| formula | method | remark | result | measured |
|---|---|---|---|---|
| Ge (100) contacted by TiSb2 | r²SCAN with HSE06 band edges | this method failed its lab check | ΦBn 0.68 eV; ΦBp -0.02 eV | - |
| Al (001) deposited on ZrO2 (100) (polar orthorhombic hafnia type) | r²SCAN+rVV10 with HSE06 band edges | - | ΦBn 1.03 eV | Al on ZrO2: Schottky barrier for electrons 2.7 eV (ALD film on (100) Si, internal photoemission) |
| CuZn (110) deposited on ZrO2-terminated cubic perovskite-structured BaZrO3 (001) | r²SCAN+rVV10 with HSE06 band edges | - | ΦBn 1.67 eV | - |
| HfIr3 on AlN(10-10) | r²SCAN with HSE06 band edges | this method failed its lab check | ΦBn 3.05 eV; ΦBp 2.56 eV | - |
| MnPd (110) contact on MoO3 (100) | r²SCAN+rVV10 with HSE06 band edges | this method failed a lab check: a barrier's change between two metals on one substrate | ΦBn 0.28 eV; ΦBp 2.92 eV | - |
| MoN on AlGaN2(10-10) | r²SCAN with HSE06 band edges | this method failed its lab check | ΦBn 1.82 eV; ΦBp 2.37 eV | - |
| Ti (10-10) contact on Si3Ge (210) [diamond structure (310)] | r²SCAN+rVV10 with HSE06 band edges | this method failed a lab check: a barrier's change between two metals on one substrate | ΦBn 0.35 eV; ΦBp 0.48 eV | - |
| a-Al0.9Mg0.1O1.45/4H-SiC interface | r²SCAN with hybrid band edges | a learned potential made the glass; this method failed a lab check: barrier for electrons | electron tunneling barrier 0.76 eV | - |
| 6H-SiC (000-1) contacted by Pt3Te4 | r²SCAN with HSE06 band edges | this method failed its lab check | ΦBn 1.31 eV; ΦBp 1.60 eV | - |
| CdSe (0001) contacted by WC | r²SCAN with HSE06 band edges | this method failed a lab check: a barrier's change between two contacts on one III–V crystal; this method failed a lab check: a barrier's change between two nitrides or other such compounds on Si or Ge | ΦBn -1.00 eV; ΦBp 2.42 eV | - |
| AlGaN2 (0001) contacted by Pd5B2 | r²SCAN with HSE06 band edges | this method failed its lab check | ΦBn 2.07 eV; ΦBp 2.12 eV | - |
| H-terminated diamond (100) contacted by α-FeSi2 | r²SCAN with HSE06 band edges | this method failed its lab check | ΦBn 2.57 eV; ΦBp 2.73 eV | - |
| AlGaAs2 (110) contacted by Sm | r²SCAN with HSE06 band edges | this method failed a lab check: a barrier's change between two contacts on one III–V crystal; this method failed a lab check: a barrier's change between two nitrides or other such compounds on Si or Ge; 4f levels left out | ΦBn 0.75 eV; ΦBp 0.99 eV | - |
| P63/mmc Cr2AlC(0001) on Pmc21 InGaN2(010) [wurtzite (10-10)] | r²SCAN+rVV10 with HSE06 band edges | this method failed a lab check: a barrier's change between two metals on one substrate | ΦBn -0.17 eV; ΦBp 1.76 eV | - |
| 3C-SiC (110) contacted by Nb6C5 | r²SCAN with HSE06 band edges | this method failed its lab check | ΦBn 0.59 eV; ΦBp 1.63 eV | - |
| Ge (111) contacted by VN | r²SCAN with HSE06 band edges | this method failed its lab check | ΦBn 0.70 eV; ΦBp -0.04 eV | - |
| AlGaN2 (0001) contacted by Pd3B | r²SCAN with HSE06 band edges | this method failed its lab check | ΦBn 1.96 eV; ΦBp 2.23 eV | - |
| HfZn2 on diamond(001) | r²SCAN with HSE06 band edges | this method failed its lab check | ΦBn 4.19 eV; ΦBp 1.11 eV | - |
| AlN (000-1) contacted by RhPb | r²SCAN with HSE06 band edges | this method failed its lab check | ΦBn 3.68 eV; ΦBp 1.93 eV | - |
| Si (100) contacted by YSi, with interfacial As | r²SCAN with HSE06 band edges | this method failed its lab check | ΦBn 0.35 eV; ΦBp 0.77 eV | - |
| CoSi on Si(001) | r²SCAN with HSE06 band edges | this method failed its lab check | ΦBn 0.68 eV; ΦBp 0.44 eV | CoSi on Si: Schottky barrier for electrons 0.68 eV (n-type, approximate value), Schottky barrier for holes 0.38 eV (p-type) |
| GaAs (100) contacted by WB2 | r²SCAN with HSE06 band edges | this method failed its lab check | ΦBn 0.48 eV; ΦBp 0.75 eV | - |
| AlN (10-10) contacted by VPt2 | r²SCAN with HSE06 band edges | this method failed its lab check | ΦBn 2.84 eV; ΦBp 2.76 eV | - |
| Ni2Si on Si(001), with segregated Y | r²SCAN with HSE06 band edges | this method failed its lab check | ΦBn 0.40 eV; ΦBp 0.72 eV | - |
| a-AlO1.29N0.14/InGaAs2 interface | r²SCAN with hybrid band edges | a learned potential made the glass; this method failed its lab check | electron tunneling barrier 2.822 eV; hole tunneling barrier 3.137 eV | - |
| AlGaN2 (10-10) contacted by Ga | r²SCAN with HSE06 band edges | this method failed its lab check | ΦBn 1.49 eV; ΦBp 2.70 eV | - |
| Cu (001) deposited on Si3N4 (0001) (β-silicon nitride type) | r²SCAN+rVV10 with HSE06 band edges | - | ΦBn 3.66 eV | - |
| ZrIr3 on 6H-SiC(0001) | r²SCAN with HSE06 band edges | this method failed its lab check | ΦBn 1.02 eV; ΦBp 1.88 eV | - |
| Mo (110) deposited on Ti-terminated tetragonal perovskite-structured PbTiO3 (100) | r²SCAN+rVV10 with HSE06 band edges | - | ΦBn 0.40 eV | - |
| W2C (101) contact on AlSb (110) | r²SCAN+rVV10 with HSE06 band edges | this method failed a lab check: a barrier's change between two metals on one substrate | ΦBn 0.72 eV; ΦBp 0.84 eV | - |
| AlN (10-10) contacted by Ti3Pd5 | r²SCAN with HSE06 band edges | this method failed its lab check | ΦBn 2.97 eV; ΦBp 2.64 eV | - |
| Pd5B2 (100) contact on Nb2O5 (100) | r²SCAN+rVV10 with HSE06 band edges | this method failed a lab check: a barrier's change between two metals on one substrate | ΦBn 0.28 eV; ΦBp 3.83 eV | - |